Calculated properties

We ran derived from HSE06, and from the study of self-trapping (r2SCAN+rVV10, with the carrier's self-interaction removed), with any spin-orbit correction on VO(AsO4) (vanadyl arsenate) [P21/c, monoclinic] and found that its calculated band gap, with any spin-orbit shift, less the depth of the self-trapped electron's level is 2.47 eV.